Computed values

DD-PBE0 on HSE06 geometries run on monoclinic hafnium dioxide, S-F pair (S_O–F_O), charge 0, spin 1/2, on the O site with 3 Hf at a mean 2.08 Å and the O site with 3 Hf at a mean 2.08 Å, about C1 symmetry, nucleus: Hf with 7 O at 2.04 to 2.27 Å, 5.61 Å from the atom with the most spin (remark: hardly checked against measurements for such a metal; this charge is never the stable one; the orbital term is left out, and may be large; the isotropic part lacks core polarization) finished: isotropic component of the ¹⁷⁷Hf hyperfine tensor = 10.4 MHz, axial part (A∥ − A_iso)/2 of the ¹⁷⁷Hf hyperfine tensor = -0.28 MHz